{"formula": "Rb2NaRhBr6", "sg": "P-3m1, No. 164", "case": "(10-10) surface, 12.7 Å film", "xc": "DFT-r2SCAN", "surface energy per unit area [J/m2]": 0.11}
{"formula": "In3Ga2As5", "sg": "C2, No. 5", "case": "(1 0 0) surface, 18.7 Å film", "xc": "mBEEF", "remark": "doubtful: it includes the strain energy of another functional's geometry", "surface energy per unit area [J/m2]": 0.93}
{"formula": "MgHgSe2", "sg": "Pna2_1, No. 33", "case": "(1 0 0) surface, 7.4 Å film", "xc": "DFT-r2SCAN", "surface energy per unit area [J/m2]": 0.30}
{"formula": "CoAuCu4Sn6", "sg": "P-3m1, No. 164", "case": "(10-10) surface, 10.6 Å film", "xc": "DFT-r2SCAN", "surface energy per unit area [J/m2]": 0.92}